a Ga dangling bond (backed by two As and one O) with added NH2 near the interface of Al2O3 on Ga-terminated GaAs(001), 0.7 Å into the GaAs from interface 1, the upper cation-terminated (001) face of GaAs against Al2O3 / r2SCAN (remark: one site in one model; shallow levels aren't counted; a lower structure may be missing; the passivant also bonds to other atoms) / charge state stable throughout the band gap of GaAs: 0.00 e